Simulation summary

Crystal; Space group; Case; Method; Remark; Lowest phonon resonance frequency (sharp or broad resonance) in the scattering phase shifts [THz]
alpha-aluminum(III) oxide; R-3c, #167; As in an interstitial position (As(i)), charge +3; r2SCAN + T-matrix; "not checked against measurements; the defect's scattering is probably a little low; a charged defect's resonance can depend on the cell's size"; 5.2
zinc-blende GaAs; F-43m; Pb on Ga's site, charge +1; PBEsol (partly with r2SCAN force constants) + T-matrix; "not checked against measurements; the defect's scattering is probably a little low; a charged defect's resonance can depend on the cell's size; from a small supercell, whose images affect the defect strongly"; 1.5
bixbyite diindium trioxide; Ia-3, #206; In-site Sc (Sc(In)), C2-symmetric In site, charge +2; r2SCAN + T-matrix; "not checked against measurements; the defect's scattering is probably a little low; a charged defect's resonance can depend on the cell's size"; 4.5
MgO; Fm-3m; Hf on Mg's site, charge +1, 1 unpaired electron; PBEsol (partly with r2SCAN force constants) + T-matrix; "not checked against measurements; the defect's scattering is probably a little low; a charged defect's resonance can depend on the cell's size; leaves out scattering by the defect's spin or reorientation; the force constants are rough; sensitive to a small gap between the defect's levels"; 3.6
w-aluminium nitride; -; Ni in an interstitial position (Ni(i)), neutral; HSE06 (partly with r2SCAN force constants) + T-matrix; not checked against measurements; 4.5
BN; F-43m; Ga on B's site, neutral; HSE06 (partly with r2SCAN force constants) + T-matrix; not checked against measurements; 7.4
cubic indium monophosphide; F-43m, #216; P-site F (F(P)), neutral, F relaxed off the site, like an interstitial beside a vacancy; r2SCAN + T-matrix; "not checked against measurements; rough, as an atom is too loosely held to be harmonic"; 1.3
IGZO; R3m, #160; Ga-site Sb (Sb(Ga)), ordered model, neutral; r2SCAN + T-matrix; "not checked against measurements; the real, disordered material conducts heat much less well; rough, as an atom is too loosely held to be harmonic"; 0.93
zinc-blende Ge0.5Si0.5; -; Si-site C (C(Si)), ordered model, neutral; r2SCAN + T-matrix; "not checked against measurements; the real, disordered material conducts heat much less well"; 4.8
4H-SiC; P63mc; Sc on Si's site, 4H polytype, quasi-cubic (k) Si site, charge -1; r2SCAN + T-matrix; "not checked against measurements; the defect's scattering is probably a little low; a charged defect's resonance can depend on the cell's size"; 5.6
wurtzite gallium mononitride; P6_3mc, #186; Ga-site K (K(Ga)), charge -2; r2SCAN + T-matrix; "not checked against measurements; the defect's scattering is probably a little low; a charged defect's resonance can depend on the cell's size"; 2.7
carbon; Fd-3m, #227; Fe in an interstitial position (Fe(i)), charge -1, 1 unpaired electron; HSE06 (partly with r2SCAN force constants) + T-matrix; "not checked against measurements; leaves out scattering by the defect's spin or reorientation; rough, as its spin state depends on the k-points"; 4.1